DFT results

At the DFT-HSE06 level, Sn₃CuAu₂ (P312, trigonal) shows a density of states N(E) averaged over approximately E_F ± 0.4 eV of 0.322 states/eV per atom.
According to DFT-PBEsol, Cu incorporated on the Pt sublattice in Al₆PtSr (P4/mmm, tetragonal) (1/4 substitution) has a substitution energy of 2.3 eV.
According to vdW-DF-C09, HgSn₅Se₆ (C2/m, monoclinic) (remark: doubtful: it includes the strain energy of another functional's geometry) has a ΔE_f of -0.5 eV atom⁻¹.
At the DFT-PBEsol level, the (100) face of Ga₃NiBa (I4mm, tetragonal) (film thickness 8.8 Å) (remark: doubtful) shows a density of states N(E) averaged over approximately E_F ± 0.2 eV of 0.587 states/eV per atom.
At the PET-OMAD-S (machine-learned potential) level, Al₄Ga₈AsPSb₁₀ (Cm, monoclinic) shows a K_0 of 52 GPa.
At the DFT-HSE06 level, the (010) face of Ir₂CaB₂ (Fddd, orthorhombic) (film thickness 6.9 Å) shows an E_vac − E_F of 4.4 eV.
At the LAK level, Pt₂RhTa₃ (P4/mmm, tetragonal) shows a calculated band gap E_g of 0.0 eV.
According to r2SCAN+D3(BJ), SnZrTe₄ (P2/m, monoclinic) (remark: doubtful) has a density of states N(E) averaged over approximately E_F ± 0.2 eV of 0.339 states/eV per atom.
At the r2SCAN+D3(BJ) level, the (100) face of Sn₂CaK₂S₄ (C2/m, monoclinic) (film thickness 19.5 Å) shows an EA of 2.8 eV.
According to DFT-r2SCAN, the neutral Pt vacancy (8-fold site) in Pt₃ZrCa₂Ge₄ (P4̄m2, tetragonal) (cell size N_atoms = 30) has a density of states N(E) averaged over approximately E_F ± 0.4 eV of 0.444 states/eV per atom.
At the r2SCAN+D3(BJ) level, Ta incorporated on the Hf sublattice in TiZrHfTe₆ (P3m1, trigonal) (1/4 substitution) shows a substitution energy of 1.9 eV.
According to RS-DDH, Sn incorporated on the Si sublattice (site 1 of 7) in 21R-carborundum (R3m, rhombohedral) (3.57% Sn doping) has a calculated max. energy gap near E_F of 2.712 eV and a calculated energy gap between occupied and unoccupied states of 2.712 eV. In the lab, undoped SiC (21R, R3m) shows a band gap of 2.86 eV (exciton energy gap, at 4.2 or 6 K).
At the DFT-HSE06 level, the (010) face of InAg₂Sr₂ (C2/c, monoclinic) (film thickness 12.2 Å) shows an E_vac − E_F of 2.9 eV.
At the Stillinger-Weber (force field) level, the (010) face of Hg₂CdSe₃ (Cc, monoclinic) (film thickness 6.5 Å) shows an E_surf of 0.7 J m-2.
At the MACE-MPA-0 (machine-learned potential) level, Sc₂As (P4/nmm, tetragonal) shows a C44 of 46.01 GPa, a Poisson's ratio (Hill) of 0.249, a longitudinal acoustic velocity (polycrystalline average) of 5.769 km s⁻¹, a transverse elastic wave velocity in the polycrystal of 3.334 km s⁻¹ and a Debye characteristic temperature from elastic data of 406.8 K.
According to r2SCAN+rVV10, the (110) face of SnTa₂O₆ (C2/m, monoclinic) (film thickness 10.6 Å) has an EA of 4.3 eV.
At the MACE-MPA-0 (machine-learned potential) level, As substituting for Se in Ge2SSe (P3m1) (1 in 9) (remark: doubtful: it includes the strain energy of another functional's geometry) shows a substitution energy of 0.7 eV.
According to DFT-PBEsol, Mg substituting for Zn (site 1 of 2) in Ag6Zn6Sn (C2/m) (1 in 12) has a substitution energy of -0.1 eV.
At the DFT-r2SCAN level, Cd incorporated on the vanadium sublattice in V₂CaO₅ (P2₁/m, monoclinic) (1/8 substitution) shows a net spin magnetisation per cell of 1 μB and a largest local spin magnetic moment μ_spin of 0.756 μB.
According to DFT-r2SCAN, the neutral Ta self-interstitial in TaHfSSe₃ (P3m1, trigonal) (cell size N_atoms = 24) has a density of states N(E) averaged over approximately E_F ± 0.4 eV of 0.455 states/eV per atom.
According to DFT-r2SCAN, the (100) face of zircon gadolinium orthovanadate (film thickness 10.8 Å) has a largest local spin magnetic moment μ_spin of 6.931 μB.
At the DFT-PBEsol level, Al incorporated on the Zn sublattice in Zn₂Ni₆C (Fm3̄m, cubic) (1/8 substitution) shows a density of states N(E) averaged over approximately E_F ± 0.4 eV of 0.378 states/eV per atom.
According to DFT-PBEsol, ordered Sc₀.₈Ga₀.₂N (Immm, orthorhombic) has a transverse elastic wave velocity in the polycrystal of 5.411 km s⁻¹ and a Debye characteristic temperature from elastic data of 804.8 K.
At the DFT-r2SCAN level, Ta substituting for Sc in ScAl2 (P63/mmc) (1 in 12) shows a density of states N(E) averaged over approximately E_F ± 0.4 eV of 0.505 states/eV per atom.